DFT results

a search for hops corrected in HSE06 (with a learned potential, which alone relaxed some or all structures) run on BaZrO3 (#140) (remark: here with no correction for the supercell's size) finished: HSE06 hybrid-functional 3D percolation barrier for oxygen vacancy hopping = 0.66 eV
a search for hops corrected in HSE06 (with a learned potential, which alone relaxed some or all structures) run on tetragonal ZrO2 finished: HSE06 hybrid-functional 3D percolation barrier for oxygen vacancy hopping = 0.76 eV